An In atom (with a share of the trapped electrons; neighbours O at 2.08, 2.14 and 2.23 Å; nearest metal In at 2.83 Å; 1.76 Å from the defect) at an O vacancy (charge 0; the missing O was bonded to 3 In; nearest metals In at 1.8 Å, In at 1.9 Å, In at 2.7 Å, Zn at 3.0 Å and Zn at 3.3 Å) in indium zinc oxide (amorphous, 1 In per 1 Zn) was studied in DFT-r2SCAN (remark: not checked against measurements; a learned potential made the glass; with the core hole its sign may differ), where its initial-state contribution to the In 1s binding energy shift from the average over In atoms in the defect-free film equals 0.56 eV and its In 1s binding energy shift in the initial-state approximation, relative to the same atom without the defect equals 0.33 eV.
The reaction Si-O + H2 → Si-H + H-O of one molecule with one Si-O bond in HfSiO4 glass (single site picked for low TS energy, d(Si–O) = 1.62 Å, attacked Si coordination 4 O, leaving O coordination 1 Si + 2 Hf, angles to the bond at that O = 98°, 155°) was studied in transition-state theory on r²SCAN+rVV10 (remark: not checked against measurements; a learned potential made the glass; other bonds change too; the search is unsure in glasses with a metal; the attacked bond doesn't fully break; no tunnelling or back reaction), where its lg k at 400 °C (rate constant k in s⁻¹, reactant molecule already beside the bond) equals 3.1, its lg r at 400 °C (reaction frequency r per bond in s⁻¹, gas uptake equilibrated at 1 bar) equals -4.8, its lg k at 900 °C (rate constant k in s⁻¹, reactant molecule already beside the bond) equals 7.0 and its lg r at 900 °C (reaction frequency r per bond in s⁻¹, gas uptake equilibrated at 1 bar) equals 0.0.
Within RPBE//rev-vdW-DF2, the reaction CH3N(CH)CH3* → CH3N(CH)CH2* + H* on Ni-terminated δ-Ni2Si(100) (axes b < a < c) (remark: not checked against measurements) is found to have a reaction energy with each species adsorbed separately of 0.37 eV.
SiF2I adsorbed on Si-terminated hexagonal MoSi2(10-11) was studied in rev-vdW-DF2, where its shortest Si–Mo bond length between adsorbate and surface equals 2.45 Å, its d_min(Si_ads-Si_surf) equals 2.88 Å, its shortest I–Si bond length between adsorbate and surface equals 2.70 Å, its length of the longest F-Si bond within the adsorbed species equals 1.63 Å and its Si–I bond distance in the adsorbate equals 2.93 Å.
Within DFT-r2SCAN, one H atom captured by the Ni monovacancy in Ni3Si in Pm-3m (H neighboring 5 Ni, incl. Ni vacancy formation, μ_H from H2(g), μ_Ni from pure Ni) (remark: not checked against measurements) is found to have a solution energy without ZPE correction of 1.00 eV and a heat of solution with zero-point correction of 1.04 eV.
Within LAK on r²SCAN geometries, an In atom (bonded to 6 O; 2.68 Å from the defect) at interstitial H (charge +1; as a hydroxyl; nearest metals Zn at 2.5 Å, In at 2.7 Å, Zn at 2.8 Å, Ga at 3.0 Å and Zn at 3.0 Å) in amorphous indium gallium zinc oxide with an atomic ratio of In:Ga:Zn = 1:3:2 (remark: such values missed their lab check, which had only other elements; a learned potential made the glass) is found to have a ¹¹⁵In nuclear quadrupole coupling constant (C_Q) of 300 MHz.
Within transition-state theory on r²SCAN+rVV10 (no better than guessing on published processes), the initial uptake of (1-ethyl-1,4-cyclohexadiene)(ethylbenzene)ruthenium with no inhibitor on clean Ru(0001) compared with amorphous Ta2O5 with an OH density of 4.7 nm⁻² (p_precursor = 10 Pa) (remark: this method missed its lab check on sticking probabilities; first steps on ideal surfaces, not a film's selectivity; one patch of a glass that a learned potential made; the limits are for a further step that takes 1 s or no time; the slab has a lower form; this approach missed its lab check on selectivity; uptake on Ru(0001) may be too high; uptake on Ta2O5 may be too low) is found to have a lower bound on the uptake rate on Ru(0001) relative to that on Ta2O5 at 150 °C, as log10 of 0.0, a lower bound on the uptake rate on Ru(0001) relative to that on Ta2O5 at 250 °C, as log10 of 0.1, a lower bound on the uptake rate on Ru(0001) relative to that on Ta2O5 at 350 °C, as log10 of 0.8, an upper bound for the uptake rate on Ru(0001) relative to that on Ta2O5, as log10, at 150 °C of 9.1, an upper bound for the uptake rate on Ru(0001) relative to that on Ta2O5, as log10, at 250 °C of 11.1 and an upper bound for the uptake rate on Ru(0001) relative to that on Ta2O5, as log10, at 350 °C of 12.5.
A Zn atom (bonded to 5 O at 1.94 to 2.39 Å) in amorphous InGaZnO4 generated with a cooling rate of 3 K/ps (pristine structure from quench run 1) was studied in LAK on r²SCAN geometries (remark: such values missed their lab check; a learned potential made the glass), where its ⁶⁷Zn quadrupole coupling constant (C_Q) equals -19.4 MHz.
Within transition-state theory on RPBE//r²SCAN+rVV10, the reaction SiHCl3(g) → SiCl3* + H* (dissociative adsorption) at the two atoms of one dimer (bare Ge and bare Ge) on clean germanium (001) surface with a 2×1 reconstruction (cell cross-section 2.56 nm² parallel to the surface) (remark: r2SCAN+rVV10 missed its lab check on barriers) is found to have a log10 of the rate in s⁻¹ per unoccupied site for gas-phase reactant at 1 Torr crossing the barrier at 300 °C of -6.2, a log10 of the rate in s⁻¹ per unoccupied site for gas-phase reactant at 1 Torr crossing the barrier at 400 °C of -5.1 and a log10 of the rate in s⁻¹ per unoccupied site for gas-phase reactant at 1 Torr crossing the barrier at 500 °C of -4.2.
Within r²SCAN-D4//PBE0-D3(BJ), the gas-phase reaction TaCl3(NMe2)2 → TaCl3(NMe2) + NMe2 (remark: not checked against measurements) is found to have a bond dissociation energy at 298 K (as an enthalpy) of 284.2 kJ mol⁻¹.
Within r²SCAN + Landauer transport, H at the Σ9 symmetric tilt GB in bcc Mo with boundary plane (114) and tilt axis [1-10] (at interstitial sites, 2.37 atoms nm⁻² of solute) (remark: this method missed its lab check on pure metals' clean boundaries) is found to have an impurity-induced excess boundary resistance (resistance × area) of -0.023 fΩ m², an AR of 0.867 fΩ m², an average electron reflection coefficient of 51.6 % and a Landauer G/A of 0.5948 ×10¹⁵ S/m².
Within r²SCAN molecular dynamics, one impact of a neutral 36 eV Ar atom on graphite(0001) surface (incident along the normal, aimed at a point 0.1 Å from the highest C atom, on a line that passes 0.10 Å from C at the top and 1.36 Å from C at the top, slab at 0 K, depths below the host's highest atom, negative above it) (remark: one trajectory, not a mean) is found to have a r(projectile–nearest atom) at t = 64.4 fs of 1.97 Å, a r(projectile–nearest atom) at t = 77.8 fs of 2.66 Å, a r(projectile–nearest atom) at t = 88.6 fs of 3.26 Å and a r(projectile–nearest atom) at t = 99.2 fs of 3.69 Å.
Within transition-state theory with Eckart tunneling on r²SCAN-D4//ωB97X-D3(BJ), the gas-phase reaction Al(CH3CH(CH3)O)(CH3)2 + Si(NH2)4 → Al(NHSi(NH2)3)(CH3CH(CH3)O)(CH3) + CH4 (second reactant: a molecular model of an amino group; surface modeled: silicon nitride) (remark: not checked against measurements) is found to have a log₁₀ of the second-order rate constant (cm³ molecule⁻¹ s⁻¹) in the infinite-pressure limit at 100 °C of -15.6, a log₁₀ of the second-order rate constant (cm³ molecule⁻¹ s⁻¹) in the infinite-pressure limit at 200 °C of -15.8, a log₁₀ of the second-order rate constant (cm³ molecule⁻¹ s⁻¹) in the infinite-pressure limit at 300 °C of -15.9 and a log₁₀ of the second-order rate constant (cm³ molecule⁻¹ s⁻¹) in the infinite-pressure limit at 400 °C of -15.9.
An O atom (bonded to 2 Ga and 1 Zn; 3.79 Å from the defect) at interstitial H (charge +1; as a hydroxyl; nearest metals Ga at 2.4 Å, Ga at 2.5 Å, Zn at 2.8 Å, Zn at 2.9 Å and Zn at 3.3 Å) in gallium zinc oxide (amorphous, 2 Ga per 1 Zn) was studied in LAK on r²SCAN geometries (remark: such values missed their lab check; a learned potential made the glass; includes a lasting rearrangement of the glass; the sign means little, as η is near 1), where its ¹⁷O quadrupole coupling C_Q (eQV_zz/h) equals 4.43 MHz.
Within RPBE on r²SCAN+rVV10 geometries, one Li atom on free-standing graphene with a single C vacancy, at 4% biaxial tension (remark: the same calculation in r2SCAN+rVV10 missed its lab check) is found to have an E_ads at the most favorable site, referenced to the isolated atom, positive for binding of 2.95 eV, a transition-state energy relative to the isolated atom, for passage through the sheet of -1.14 eV, a lowest-energy-site energy with respect to an adatom on the pristine monolayer of -1.55 eV and a transition-state energy for passing through the sheet, relative to an adatom on the pristine sheet of 0.26 eV.
Si(nPr)Cl3 adsorbed on bare α-MoO3(010) (undissociated, 0.77 molecules/nm²) was studied in r²SCAN+rVV10, where its net QTAIM charge of the adsorbate equals 0.04 e and its vacuum energy level shift on adsorption equals -0.09 eV.